According to DFT-HSE06, the (100) surface of Y2ScIn2 (space group P4/mbm) (11.7 Å film) has a density of states within about 0.2 eV of the Fermi level of 0.635 states/eV per atom.
According to DFT-r2SCAN, a (101)-oriented RuNi4Al5 surface (space group P4/m) (t_film = 10.7 Å) has a density of states within about 0.2 eV of the Fermi level of 0.502 states/eV per atom.
According to OFR2, ordered Ba0.5Sr0.25Ca0.25 (space group P4mm) has a density of states within about 0.2 eV of the Fermi level of 1.262 states/eV per atom and a mean Fermi velocity of 2.081 10⁵ m/s.
At the DFT-HSE06 level, a (101)-oriented YB2C2 surface (space group I4/mcm) (t_film = 10.6 Å) shows a density of states within about 0.2 eV of the Fermi level of 0.152 states/eV per atom.
According to DFT-HSE06, a (001)-oriented Ag8Sn surface (space group I4/mmm) (t_film = 6.1 Å) (remark: doubtful) has a density of states within about 0.2 eV of the Fermi level of 0.225 states/eV per atom.
At the v2-sregTM level, the (10-11) surface of Ru2Pt3 (space group R-3m) (7.0 Å film) shows a density of states within about 0.2 eV of the Fermi level of 1.262 states/eV per atom.
At the DFT-PBEsol level, PdNi2Zn3 (space group P4/mmm) shows a density of states within about 0.2 eV of the Fermi level of 0.313 states/eV per atom, a shear modulus (Hill average) of 66.83 GPa, a Young's modulus (Hill average) of 177.3 GPa, an elastic constant C11 of 251.9 GPa, an elastic constant C12 of 109.7 GPa and an elastic constant C13 of 155.3 GPa.
According to MS0, a (0001)-oriented TiZn3 surface (space group P63/mmc) (t_film = 10.7 Å) has a density of states within about 0.2 eV of the Fermi level of 0.764 states/eV per atom.
At the DFT-PBEsol level, a (101)-oriented La4YGa5 surface (space group P4/mmm) (t_film = 7.2 Å) shows a density of states within about 0.2 eV of the Fermi level of 0.863 states/eV per atom.
At the DFT-PBEsol level, a (010)-oriented Hf2NbAl surface (space group Cmcm) (t_film = 4.9 Å) shows a density of states within about 0.2 eV of the Fermi level of 0.888 states/eV per atom.
At the rev-vdW-DF2 level, PdAu2Sn2 (space group C2/c) (remark: doubtful) shows a density of states within about 0.2 eV of the Fermi level of 0.354 states/eV per atom.
According to DFT-PBEsol, the (100) surface of MgYSn2 (space group I4/mmm) (9.0 Å film) (remark: doubtful) has a density of states within about 0.2 eV of the Fermi level of 0.683 states/eV per atom.
At the DFT-PBEsol level, Mg4RhNi (space group P4/mmm) (remark: doubtful) shows a density of states within about 0.2 eV of the Fermi level of 0.389 states/eV per atom.
At the DFT (LDA) level, PuRu (space group Pm-3m) (remark: doubtful) shows a density of states within about 0.2 eV of the Fermi level of 2.487 states/eV per atom, a mean Fermi velocity of 1.632 10⁵ m/s, a spin polarisation near the Fermi level of 79.03 % and a largest spin moment on one atom of 4.296 μB.
According to r2SCAN+SOC, a (110)-oriented Rh4Pt surface (space group I4/m) (t_film = 8.5 Å) has a density of states within about 0.2 eV of the Fermi level of 1.579 states/eV per atom.
At the DFT-r2SCAN level, Mn4ZnGaC2 (space group P-6m2) shows a density of states within about 0.2 eV of the Fermi level of 0.349 states/eV per atom, a spin polarisation near the Fermi level of -29.07 % and a largest spin moment on one atom of 2.540 μB.